| formula | space group | case | functional | electronic mean free path ℓ at room temperature [nm] |
|---|---|---|---|---|
| Rh$_{2}$LiSi$_{2}$ | P4/mbm, no. 127 | on the lattice of Rh2PdSi2 | DFT (PBEsol) | 8.504 |
| In$_{3}$Li | Pm$\bar{3}$m, no. 221 | on the lattice of In3Ga | r2SCAN meta-GGA | 7.386 |